Computed values

Task: estimate the DFT-r2SCAN result for Se_P (next to 2 Ga and 2 In) in Al2Ga2InP5 (space group I-4m2) (20% Se).
Answer: lattice constant a 3.933 angstrom, cell length c 28.95 angstrom, avg. dopant–NN distance (4 neighbors) 2.649 angstrom and atomic volume change ΔΩ/Ω_0 4.579 %

Task: estimate the SevenNet-0+D3(BJ) (machine-learned potential) result for Se substituting for P (site 4 of 7) in Al6BP7 (space group R3m) (1 in 21).
Answer: energy of substitution -0.3 eV